DFT results

r2SCAN run on ThTcAsN (P4/nmm) finished: reflectivity for light of wavelength 450 nm = 38 %, reflectivity for light of wavelength 550 nm = 49 %, reflectivity for light of wavelength 633 nm = 45 %, reflectivity for light of wavelength 650 nm = 43 %